Simulation summary

At the r2SCAN level, rhombohedral In7As5S3 (R3m, rhombohedral) shows a G-modulus of 24 GPa and a Young modulus of 61 GPa.
At the r2SCAN+rVV10 level, θ-CuGa2 (P4/mmm) shows a G-modulus of 49 GPa and a Young modulus of 127 GPa.
According to r2SCAN, rhombohedral YAgZnTe3 (R3m, rhombohedral) has a G-modulus of 19 GPa and a Young modulus of 50 GPa.
According to r2SCAN+rVV10, thortveitite-type Sc2Ge2O7 has a G-modulus of 60 GPa and a Young modulus of 160 GPa.